Calculated properties

* tetragonal Pb$_2$ClF$_5$ [I4mm]: MGGAC hole conductivity effective mass (directional harmonic mean) 0.884 mₑ
* beta-ZnMoO$_4$, Ge substituting for O (GeO) (2-fold site), 6.25% Ge-doped: PBEsol (remark: doubtful: differences from other cells or methods may come from unequal k-meshes, smearings or other settings) highest spin magnetic moment among all atomic sites 0.922 μ_B
* tetragonal AgIn$_5$S$_4$Se$_4$ [P$\bar{4}$2m], P substituting for Se (PSe), 1 out of 8: PBEsol ΔE$_{sub}$ 1.48 eV
* HfSnS2Te2 [P-3m1]: vdW-DF2 (remark: doubtful) electronic density of states near the Fermi level (within about 0.4 eV) 0.281 states/eV per atom
* cubic SrNiSi [P2$_1$3], (001) face, 9.4 Å thick: LDA electronic density of states near the Fermi level (within about 0.2 eV) 0.634 states/eV per atom
* tetragonal Ca$_8$N$_4$Se [I$\bar{4}$m2], neutral Se interstitial ($\mathrm{Se_{i}}$), supercell of 26 atoms: r2SCAN largest displacement magnitude among host-lattice atoms 2.446 angstrom
* orthorhombic Ce$_4$Cu$_3$PtIn$_2$ [Amm2]: r2SCAN mean bond length at the Cu site for 9-fold coordination 2.945 angstrom
* YFe$_4$Sn$_6$, (001) surface slab, about 9 Å thick, orientation given in the ordered crystal's axes, with silicon in place of the outermost tin: HISS (remark: doubtful) WF 5.06 eV